Q: What does DLPNO-CCSD(T)/CBS//B3LYP-D4 plus ωB97M-V/SMD solvation give for the reaction HCl + Sc(OH)$_2$(NHScCl$_2$(H$_2$O))(H$_2$O) → Sc(OH)$_2$(NH$_2$)(H$_2$O) + ScCl$_3$(H$_2$O) in water (1 M in pure H2O, no dissociation, no explicit solvent waters) (remark: checked against only a few measurements)?
A: The reaction free energy at 25 °C is -90.7 kJ mol⁻¹.

Task: estimate the LC-ωPBE-D3(BJ)/SMD//B3LYP-D4 result for the aqueous reaction H7FO6Si5 (SMILES F[Si]12O[SiH2]O[SiH](O[SiH2]O1)O[SiH2]O2) + H3PO4 → H10FO10PSi5 (SMILES O=P(O)(O)O[Si]1(F)O[SiH2]O[SiH](O[SiH2]O)O[SiH2]O1) (1 M in pure H2O, no dissociation, no explicit solvent waters) (remark: checked against only a few measurements).
Answer: reaction free energy at 25 °C 13.5 kJ mol⁻¹

Q: What does ωB97M-V/C-PCM//B3LYP-D4 give for the aqueous reaction H2O + C6H16OSi4 (SMILES O[Si]12C[SiH]3C[SiH](C[SiH](C3)C1)C2) → C6H18O2Si4 (SMILES C[SiH]1C[SiH]2C[SiH](C1)C[Si](O)(O)C2) (1 M in pure H2O, no dissociation, no explicit solvent waters) (remark: checked against only a few measurements)?
A: The reaction free energy at 25 °C is -65.0 kJ mol⁻¹.

Q: What does LC-ωPBE-D3(BJ)/SMD//B3LYP-D4 give for the reaction CH$_3$C(O)OOH + Si(OH)$_3$(SiH(SiH$_3$)$_2$) → CH$_3$COOH + Si(OH)$_3$(OSiH(SiH$_3$)$_2$) in aqueous solution (1 M in pure H2O, no dissociation, no explicit solvent waters) (remark: checked against only a few measurements)?
A: The reaction free energy at 25 °C is -513.7 kJ mol⁻¹.

Task: estimate the ωB97M-V/SMD//B3LYP-D4 result for the reaction HF + Si(OH)$_3$(Si(GeH$_3$)$_3$) → SiF(OH)$_3$ + SiH(GeH$_3$)$_3$ in aqueous solution (1 M in pure H2O, no dissociation, no explicit solvent waters) (remark: checked against only a few measurements; the continuum hydrates HF too weakly).
Answer: reaction free energy at 25 °C -148.9 kJ mol⁻¹ and reaction electronic energy -133.2 kJ mol⁻¹

Task: estimate the ωB97M-V/SMD//B3LYP-D4 result for the formation of SeH(GeH$_3$) and GeH$_2$(OH)$_2$ from H$_2$O and Se(GeH$_3$)(GeH$_2$OH) in aqueous solution (1 M in pure H2O, no dissociation, no explicit solvent waters) (remark: checked against only a few measurements).
Answer: reaction free energy at 25 °C 15.0 kJ mol⁻¹ and reaction electronic energy 36.2 kJ mol⁻¹

Q: What does ωB97M-V/C-PCM//B3LYP-D4 give for the step Si(OH)$_3$(OB(OH)$_2$) + H$_2$O$_2$ → B(OH)$_3$ + Si(OH)$_3$(OOH) in aqueous medium (1 M in pure H2O, no dissociation, no explicit solvent waters) (remark: checked against only a few measurements)?
A: The reaction free energy at 25 °C is 13.4 kJ mol⁻¹.

Task: estimate the PBE0-D3(BJ)/SMD//B3LYP-D4 result for the aqueous reaction H2O + Ge(OH)(OGeH3)3 → GeH3(OH) + Ge(OH)2(OGeH3)2 (undissociated molecules at 1 mol/L in pure water, no explicit solvent) (remark: checked against only a few measurements).
Answer: reaction free energy at 25 °C -1.8 kJ mol⁻¹

Q: What does ωB97M-V/SMD//B3LYP-D4 give for the formation of SiH$_2$(OH)(NH$_2$) and H$_2$O from SiH$_3$(NH$_2$) and H$_2$O$_2$ in aqueous solution (1 M in pure H2O, no dissociation, no explicit solvent waters) (remark: checked against only a few measurements)?
A: The reaction free energy at 25 °C is -439.5 kJ mol⁻¹ and the reaction electronic energy is -455.3 kJ mol⁻¹.

Q: What does DLPNO-CCSD(T)/CBS//B3LYP-D4 plus ωB97M-V/SMD solvation give for the formation of SiH(ONH$_2$)(SiH$_3$)(OSiH$_3$) and SiH$_4$ from NH$_2$OH and SiH(SiH$_3$)$_2$(OSiH$_3$) in aqueous solution (1 M in pure H2O, no dissociation, no explicit solvent waters) (remark: checked against only a few measurements)?
A: The reaction free energy at 25 °C is -96.5 kJ mol⁻¹.

Q: What does LC-ωPBE-D3(BJ)/SMD//B3LYP-D4 give for the formation of HCl and SiCl(SiH$_3$)$_3$ from Cl$_2$ and SiH(SiH$_3$)$_3$ in aqueous solution (1 M in pure H2O, no dissociation, no explicit solvent waters) (remark: checked against only a few measurements)?
A: The reaction free energy at 25 °C is -275.2 kJ mol⁻¹.

Q: What does ωB97M-V/SMD//B3LYP-D4 give for the aqueous reaction H2O2 + Cd(OH)(SeH)(H2O)2 → H2O + Cd(OH)(OSeH)(H2O)2 (undissociated molecules at 1 mol/L in pure water, no explicit solvent) (remark: checked against only a few measurements)?
A: The reaction free energy at 25 °C is -124.0 kJ mol⁻¹ and the reaction electronic energy is -141.0 kJ mol⁻¹.

Q: What does PBE0-D3(BJ)/SMD//B3LYP-D4 give for the reaction of Ti(OH)$_3$(OTi(OH)$_3$) with CH$_3$COOH in water to give Ti(OH)$_3$(OC(O)(CH$_3$)) and Ti(OH)$_4$ (1 M in pure H2O, no dissociation, no explicit solvent waters) (remark: checked against only a few measurements)?
A: The reaction free energy at 25 °C is 23.7 kJ mol⁻¹.

Task: estimate the LC-ωPBE-D3(BJ)/SMD//B3LYP-D4 result for the aqueous reaction H2O2 + Ge(GeH3)3(OGeH3) → H2O + Ge(GeH3)2(OGeH3)2 (undissociated molecules at 1 mol/L in pure water, no explicit solvent) (remark: checked against only a few measurements).
Answer: reaction free energy at 25 °C -363.3 kJ mol⁻¹

Q: What does ωB97M-V/C-PCM//B3LYP-D4 give for the formation of GeF$_4$ and Ge(OH)$_3$(NH$_2$) from HF and Ge(OH)$_3$(NHGeF$_3$) in aqueous solution (1 M in pure H2O, no dissociation, no explicit solvent waters) (remark: checked against only a few measurements)?
A: The reaction free energy at 25 °C is 1.9 kJ mol⁻¹.

Task: estimate the PBE0-D3(BJ)/SMD//B3LYP-D4 result for the formation of SiH$_2$(OH)(ONH$_2$) and PH$_3$ from NH$_2$OH and SiH$_2$(OH)(PH$_2$) in aqueous solution (1 M in pure H2O, no dissociation, no explicit solvent waters) (remark: checked against only a few measurements).
Answer: reaction free energy at 25 °C -60.1 kJ mol⁻¹

Q: What does LC-ωPBE-D3(BJ)/SMD//B3LYP-D4 give for the aqueous reaction HCl + Hf(OH)3(NHHfF3) → HfF3Cl + Hf(OH)3(NH2) (undissociated molecules at 1 mol/L in pure water, no explicit solvent) (remark: checked against only a few measurements)?
A: The reaction free energy at 25 °C is -70.9 kJ mol⁻¹.

Q: What does PBE0-D3(BJ)/SMD//B3LYP-D4 give for the aqueous reaction H2O + H16GeSi9 (SMILES [SiH2]1[SiH]2[SiH2][SiH]3[SiH2][SiH]1[SiH2][SiH]([SiH2]2)[GeH2]3) → H18GeOSi9 (SMILES [OH][GeH2][SiH]1[SiH2][SiH]2[SiH2][SiH2][SiH2][SiH]([SiH2]2)[SiH2]1) (1 M in pure H2O, no dissociation, no explicit solvent waters) (remark: checked against only a few measurements)?
A: The reaction free energy at 25 °C is 55.9 kJ mol⁻¹.

Q: What does ωB97M-V/SMD//B3LYP-D4 give for the formation of Si(OH)(CH$_3$)$_2$(CH$_2$Cl) and SiH$_3$(OH) from Si(CH$_3$)$_2$(CH$_2$Cl)(OSiH$_3$) and H$_2$O in aqueous solution (1 M in pure H2O, no dissociation, no explicit solvent waters) (remark: checked against only a few measurements)?
A: The reaction free energy at 25 °C is 7.6 kJ mol⁻¹ and the reaction electronic energy is 23.7 kJ mol⁻¹.

Q: What does r²SCAN-D4/SMD//B3LYP-D4 give for the aqueous reaction CH3C(O)OOH + Si(OH)3(PH2) → CH3COOH + Si(OH)3(OPH2) (undissociated molecules at 1 mol/L in pure water, no explicit solvent) (remark: checked against only a few measurements)?
A: The reaction free energy at 25 °C is -385.4 kJ mol⁻¹.

Task: estimate the LC-ωPBE-D3(BJ)/SMD//B3LYP-D4 result for the formation of P(O)(OH)$_2$(OGe(OH)$_2$(OGeH$_3$)) and GeH$_3$(OH) from H$_3$PO$_4$ and Ge(OH)$_2$(OGeH$_3$)$_2$ in water (1 M in pure H2O, no dissociation, no explicit solvent waters) (remark: checked against only a few measurements).
Answer: reaction free energy at 25 °C -1.0 kJ mol⁻¹

Q: What does PBE0-D3(BJ)/SMD//B3LYP-D4 give for the aqueous reaction S(O)2(OH)(OOH) + SiH2(GeH3)2 → H2SO4 + SiH(OH)(GeH3)2 (undissociated molecules at 1 mol/L in pure water, no explicit solvent) (remark: checked against only a few measurements)?
A: The reaction free energy at 25 °C is -417.5 kJ mol⁻¹.

Q: What does r²SCAN-D4/SMD//B3LYP-D4 give for the reaction HCl + Sc(OH)$_2$(NHScF$_2$(H$_2$O))(H$_2$O) → Sc(OH)$_2$(NH$_2$)(H$_2$O) + ScF$_2$Cl(H$_2$O) in water (1 M in pure H2O, no dissociation, no explicit solvent waters) (remark: checked against only a few measurements)?
A: The reaction free energy at 25 °C is -107.5 kJ mol⁻¹.

Task: estimate the r²SCAN-D4/SMD//B3LYP-D4 result for H2O2(aq) + Al(OH)2(NHAlCl2(H2O))(H2O)(aq) → AlCl2(OOH)(H2O)(aq) + Al(OH)2(NH2)(H2O)(aq) (undissociated molecules at 1 mol/L in pure water, no explicit solvent) (remark: checked against only a few measurements).
Answer: reaction free energy at 25 °C -7.9 kJ mol⁻¹

Task: estimate the ωB97M-V/C-PCM//B3LYP-D4 result for the reaction HCl + Si(OH)$_3$(OIn(OH)$_2$(H$_2$O)) → Si(OH)$_4$ + InCl(OH)$_2$(H$_2$O) in aqueous solution (1 M in pure H2O, no dissociation, no explicit solvent waters) (remark: checked against only a few measurements).
Answer: reaction free energy at 25 °C -71.3 kJ mol⁻¹

Q: What does DLPNO-CCSD(T)/CBS//B3LYP-D4 plus ωB97M-V/SMD solvation give for the formation of P(O)(OH)$_2$(OGe(OH)$_2$(GeH$_3$)) and GeH$_3$(OH) from H$_3$PO$_4$ and Ge(OH)$_2$(GeH$_3$)(OGeH$_3$) in water (1 M in pure H2O, no dissociation, no explicit solvent waters) (remark: checked against only a few measurements)?
A: The reaction free energy at 25 °C is -9.8 kJ mol⁻¹.

Task: estimate the PBE0-D3(BJ)/SMD//B3LYP-D4 result for the formation of Si(OH)(GeH$_3$)$_2$(ONH$_2$) and GeH$_4$ from NH$_2$OH and Si(OH)(GeH$_3$)$_3$ in aqueous solution (1 M in pure H2O, no dissociation, no explicit solvent waters) (remark: checked against only a few measurements).
Answer: reaction free energy at 25 °C -57.9 kJ mol⁻¹

Task: estimate the ωB97M-V/SMD//B3LYP-D4 result for the formation of H$_2$SO$_4$ and SiF$_3$(OH) from SiHF$_3$ and S(O)$_2$(OH)(OOH) in aqueous solution (1 M in pure H2O, no dissociation, no explicit solvent waters) (remark: checked against only a few measurements).
Answer: reaction free energy at 25 °C -464.6 kJ mol⁻¹ and reaction electronic energy -470.1 kJ mol⁻¹

Task: estimate the LC-ωPBE-D3(BJ)/SMD//B3LYP-D4 result for the formation of HCl and SiCl(OSiH$_3$)$_3$ from Cl$_2$ and SiH(OSiH$_3$)$_3$ in aqueous solution (1 M in pure H2O, no dissociation, no explicit solvent waters) (remark: checked against only a few measurements).
Answer: reaction free energy at 25 °C -295.9 kJ mol⁻¹

Q: What does r²SCAN-D4/SMD//B3LYP-D4 give for H$_3$PO$_4$ + Ge(OH)(SiH$_3$)$_3$ → H$_2$O + P(O)(OH)$_2$(OGe(SiH$_3$)$_3$) in aqueous solution (1 M in pure H2O, no dissociation, no explicit solvent waters) (remark: checked against only a few measurements)?
A: The reaction free energy at 25 °C is -12.1 kJ mol⁻¹.

Task: estimate the PBE0-D3(BJ)/SMD//B3LYP-D4 result for the formation of GeH$_2$(OH)(ONH$_2$) and SiH$_4$ from NH$_2$OH and GeH$_2$(OH)(SiH$_3$) in aqueous solution (1 M in pure H2O, no dissociation, no explicit solvent waters) (remark: checked against only a few measurements).
Answer: reaction free energy at 25 °C -11.9 kJ mol⁻¹

Task: estimate the ωB97M-V/C-PCM//B3LYP-D4 result for the aqueous-phase reaction between HF and AlCl2(PH2)(H2O) forming PH3 and AlFCl2(H2O) (undissociated molecules at 1 mol/L in pure water, no explicit solvent) (remark: checked against only a few measurements).
Answer: reaction free energy at 25 °C -141.1 kJ mol⁻¹